{"compound": "low-density amorphous structure of InGaZnO4 at 5.53 grams per cubic centimetre", "system": "O atom (bonded to 1 In, 1 Ga and 1 Zn; 3.56 Å from the defect) at interstitial H (charge +1; as a hydroxyl; nearest metals Zn at 2.5 Å, Ga at 2.5 Å, Zn at 2.5 Å, Ga at 2.7 Å and Zn at 3.0 Å)", "method": "r2SCAN", "remark": "such values missed their lab check; a learned potential made the glass", "quadrupole coupling C_Q of ¹⁷O [MHz]": 5.62, "field-gradient asymmetry η": 0.28}